Computed values

formula & space group & system & functional & remark & result \\
\hline
an adlayer of atomic N on Ir(111) & - & 1.03 nm² cell & rev-vdW-DF2 & - & work function (1.0 per nm²) 5.77 eV; mean Bader charge per adsorbate (1.0 per nm²) -0.75 e; work function (3.9 per nm²) 5.93 eV; mean Bader charge per adsorbate (3.9 per nm²) -0.73 e; work function (5.8 per nm²) 6.12 eV; mean Bader charge per adsorbate (5.8 per nm²) -0.70 e \\
Zr-doped SrTiO3 perovskite (1 Zr replacing Ti per 4 f.u.) & - & (111) film clamped to the lattice of SrRuO3, space group P1, pseudocubic axes a ≤ b ≤ c & r2SCAN+rVV10 & not checked against measurements; for one orientation of the dopants; the cell is polar, so this may be a frozen ferroelectric's response; omits the quantum motion that keeps real SrTiO3 non-polar; includes local shifts around the defects & ionic polarization from formal charges 8.8 μC/cm² \\
clean α-Al2O3(0001) & - & surface Al atom (bonded to 5 O; 0.7 Å below the adsorbate-free surface's top heavy atom) beside reacted SiH2 (split into Si (on O) and 2 × H (on Al)), coverage 0.73 per nm² & r2SCAN ΔSCF on r2SCAN+rVV10 geometries & its lab check passed, but had no case like this; its calibration, in a metal, may not carry over; other products may be lower & core-level Al 2p3/2 binding energy (from the vacuum level of the adsorbate-free surface, calibrated to one measured line) 78.77 eV \\
β-Si3N4(0001) with 6.0 NH2 and 6.0 NH per nm² & - & band of the symmetric N-H stretch of hydrogen-bonded NH2 bonded to N (one mode per cell) at the reacting site after the step N-MoF5* + N2H4 → N-MoF4(NHNH2)* + HF (earlier: MoF6 binds at N-H and loses F as HF; one surface proton had also moved), 1.5 nm² cell & r2SCAN+rVV10 & such values missed their lab check in r2SCAN+rVV10; the product may have lower forms & harmonic wavenumber 3397 cm-1; harmonic wavenumber with D in place of H 2451 cm-1 \\
wurtzite ZnO with Sr on 8.33% of the cation sites & - & stress-free, one quasi-random Zn44Sr4O48 cell & r2SCAN+rVV10 & not checked against measurements & static permittivity perpendicular to c (at fixed strain) 8.85; static permittivity along c (at fixed strain) 9.79 \\
free-standing (110) slab of polar orthorhombic (Pca21) Hf0.5Zr0.5O2 with 8 cation layers & - & polar axis c, Hf and Zr in alternate planes, with 3 HCl taken up on each face per 37 Å² cell & LDA on r2SCAN+rVV10 geometries & not checked against measurements; sensitive to the arrangement of H & magnitude of the difference between its faces' vacuum levels 0.01 eV \\
4H-SiC & P63mc & Zr on Si's site, 4H polytype, charge 0, on the Si site with 4 C at 1.88 to 1.89 Å, atom: C with 4 Si at 1.91 to 1.93 Å and 1 Zr at 3.01 Å, 3.0 Å from the defect & r2SCAN ΔSCF & such values missed their lab check & core-level C 1s binding-energy shift (relative to the same site in the perfect crystal) 0.23 eV; core-level C 1s binding-energy shift (relative to the mean over C's sites in the perfect crystal) 0.25 eV; initial-state part of the C 1s shift (relative to the same site in the perfect crystal) 0.35 eV; final-state (screening) part of the C 1s shift (relative to the same site in the perfect crystal) -0.12 eV \\
CH3NH2 on the (110) surface of tungsten & - & - & rev-vdW-DF2 & this method missed its lab check & adsorption energy (negative if bound) -1.39 eV; formation energy (against CH4(g), NH3(g) and H2(g)) -0.35 eV \\